DFT results

crystal & case & theory & remark & result \\
\hline
(111) surface of TiN with a full NH overlayer where the next nitrogen layer would lie & C atom (in C4H12NSi; bonded to 2 H, N and C; one of 2 alike) of the adsorbed product of the step N-H* + SiH2(NEt2)2 → N-SiH2(NEt2)* + HNEt2, coverage = 1.08/nm2 & RPBE ΔSCF on r²SCAN+rVV10 geometries & its lab check passed, but had no case like this; an idealized termination; the product may have lower forms; the hole is probably overscreened in this small cell & core-level C 1s binding energy (from the Fermi level, calibrated to one measured line) 286.98 eV \\
hydroxylated (001) surface of monoclinic HfO₂ with 7.6 bridging OH groups per nm² & C atom (bonded to 3 F and C; C-F 1.33 to 1.37 Å, C-C 1.53 Å) of intact adsorbed hexafluoroacetylacetone (enol), coverage = 0.95/nm2 & PBEsol ΔSCF on r²SCAN+rVV10 geometries & its lab check passed, but had no case like this; at best metastable, as a reacted form is lower & core-level C 1s binding energy (from the vacuum level of the adsorbate-free surface, calibrated to one measured line) 297.02 eV \\
β-Si₃N₄(0001) surface with 6.0 OH and 6.0 NH groups per nm² & C atom (bonded to 3 H and In; one of 3 alike) of intact adsorbed InMe3, coverage = 0.67/nm2 & r²SCAN ΔSCF on r²SCAN+rVV10 geometries & its lab check passed, but had no case like this; the surface is metastable, as it has a lower form & core-level C 1s binding energy (from the vacuum level of the adsorbate-free surface, calibrated to one measured line) 288.75 eV \\
bare W(110) & C atom (in CO; bonded to O, and to 3 W of the surface) of reacted COS (split into CO (on W) and S (on W)), coverage 0.88 per nm² & RPBE ΔSCF on r²SCAN+rVV10 geometries & its lab check passed, but had no case like this; other products may be lower & core-level C 1s binding energy (from the Fermi level, calibrated to one measured line) 284.62 eV \\
adsorbate-free Ta(110) & C atom (bonded to H and 2 C, and to Ta of the surface) of intact adsorbed pyridine, coverage = 0.81/nm2 & r²SCAN ΔSCF on r²SCAN+rVV10 geometries & its lab check passed, but had no case like this & core-level C 1s binding energy (from the Fermi level, calibrated to one measured line) 284.55 eV \\
hydroxylated α-Al2O3(0001), with 15.3 bridging OH per nm² & C atom (in a molecule with no bond to the surface; bonded to 3 H and Si; one of 3 alike) of intact adsorbed SiMe3(OEt), coverage 0.73 per nm² & r²SCAN ΔSCF on r²SCAN+rVV10 geometries & its lab check passed, but had no case like this & core-level C 1s binding energy (from the vacuum level of the adsorbate-free surface, calibrated to one measured line) 288.98 eV \\
amorphous SiO₂ with 4.1 OH groups/nm² & C atom (in C6H18N3Sn; bonded to 3 H and N; one of 6 alike) of the adsorbed product of the step O-H* + Sn(NMe2)4 → O-Sn(NMe2)3* + HNMe2, coverage = 0.69/nm2 & HSE06 ΔSCF on r²SCAN+rVV10 geometries & its lab check passed, but had no case like this; one small patch, and a learned potential made the glass; the surface is metastable, as it has a lower form; the product may have lower forms & core-level C 1s binding energy (from the vacuum level of the adsorbate-free surface, calibrated to one measured line) 291.44 eV \\
adsorbate-free Pt(111) & C atom (bonded to 3 H and N; one of 8 alike) of intact adsorbed Hf(NMe2)4, coverage = 0.94/nm2 & PBEsol ΔSCF on r²SCAN+rVV10 geometries & its lab check passed, but had no case like this & core-level C 1s binding energy (from the Fermi level, calibrated to one measured line) 284.55 eV \\
NiSi(010) (clean surface, Pnma indexing, b = shortest axis) & C atom (bonded to 3 H and N; C-N 1.45 Å; one of 8 alike) of intact adsorbed Ta(NMe2)5, coverage = 0.44/nm2 & RPBE ΔSCF on r²SCAN+rVV10 geometries & its lab check passed, but had no case like this; the thin slab distorts; the surface is metastable, as it has a lower form; at best metastable, as a reacted form is lower; the hole is probably overscreened in this small cell; a charge-transfer final state, so the main line may lie higher & core-level C 1s binding energy (from the Fermi level, calibrated to one measured line) 286.77 eV \\
adsorbate-free Cu(111) & C atom (bonded to O and 2 C; one of 2 alike) of intact adsorbed 2,2,6,6-tetramethyl-3,5-heptanedione (enol), coverage = 0.67/nm2 & PBEsol ΔSCF on r²SCAN+rVV10 geometries & its lab check passed, but had no case like this & core-level C 1s binding energy (from the Fermi level, calibrated to one measured line) 285.83 eV \\
Ge(100)-(2×1), with one OH and one H on each dimer, and every OH on the same side of the row & C atom (in C8H25HfN4; bonded to 3 H and N; C-N 1.48 Å; one of 4 alike) of reacted Hf(NMe2)4 (turned into C8H26HfN4O (with H2O from the slab, on Ge and O)), coverage 0.78 per nm² & HSE06 ΔSCF on r²SCAN+rVV10 geometries & its lab check passed, but had no case like this; other products may be lower & core-level C 1s binding energy (from the vacuum level of the adsorbate-free surface, calibrated to one measured line) 289.94 eV \\
clean MgO(100) surface & C atom (in a molecule with no bond to the surface; bonded to 3 H and N; one of 6 alike) of intact adsorbed HfCp(NMe2)3, coverage = 0.71/nm2 & PBEsol ΔSCF on r²SCAN+rVV10 geometries & its lab check passed, but had no case like this & core-level C 1s binding energy (from the vacuum level of the adsorbate-free surface, calibrated to one measured line) 290.38 eV \\
adsorbate-free Ru(0001) & C atom (bonded to 3 C) of intact adsorbed Pt(MeCp)Me3, coverage = 0.99/nm2 & r²SCAN ΔSCF on r²SCAN+rVV10 geometries & its lab check passed, but had no case like this; partly dissociated, with a bond stretched by over 18%; at best metastable, as a reacted form is lower & core-level C 1s binding energy (from the Fermi level, calibrated to one measured line) 284.09 eV \\
adsorbate-free Al(111) & C atom (in C5H7O2; bonded to H and 2 C) of the adsorbed product of the step Cu(acac)2 → Cu(acac)* + acac*, coverage = 0.91/nm2 & r²SCAN ΔSCF on r²SCAN+rVV10 geometries & its lab check passed, but had no case like this; the product may have lower forms & core-level C 1s binding energy (from the Fermi level, calibrated to one measured line) 284.38 eV \\
hydroxylated (1̄11) surface of monoclinic ZrO₂ with 4.5 bridging OH groups per nm² & C atom (in C7H12NZr; bonded to H, 2 C and Zr; one of 5 alike) of the adsorbed product of the step O-Zr(C5H5)(NMe2)2* → O-ZrH(C5H5)(NMe2)* + MeN=CH2 (earlier: ZrCp(NMe2)3 binds at O-H and loses NMe2 as HNMe2), coverage = 0.75/nm2 & PBEsol ΔSCF on r²SCAN+rVV10 geometries & its lab check passed, but had no case like this; the product may have lower forms & core-level C 1s binding energy (from the vacuum level of the adsorbate-free surface, calibrated to one measured line) 289.33 eV \\
hydroxylated β-Ga2O3(010), with 5.8 terminal OH and 5.8 bridging OH per nm² & C atom (in C8H24N4Ta; bonded to 3 H and N; one of 8 alike) of the adsorbed product of the step O-H* + Ta(NMe2)5 → O-Ta(NMe2)4* + HNMe2, coverage 0.73 per nm² & PBEsol ΔSCF on r²SCAN+rVV10 geometries & its lab check passed, but had no case like this; the product may have lower forms & core-level C 1s binding energy (from the vacuum level of the adsorbate-free surface, calibrated to one measured line) 290.13 eV \\